Calculated properties

amorphous InGaZnO4 (cooled at 270 K/ps), O atom (bonded to 1 In and 3 Zn; 3.12 Å from the defect) at an O vacancy holding two H (charge +2; as one H on metal and a hydroxyl; the missing O was bonded to 3 Zn; nearest metals Zn at 1.8 Å, Zn at 2.2 Å, Zn at 2.5 Å, Zn at 3.2 Å and In at 3.7 Å) by r2SCAN (remark: not checked against measurements; a learned potential made the glass; without the cell's charged background, about 0.2 eV higher per unit of positive charge; with the core hole its sign may differ) => O 1s BE shift (initial state only) vs. mean O BE of the defect-free film 0.74 eV, O 1s binding energy shift in the initial-state approximation, relative to the same atom without the defect 0.48 eV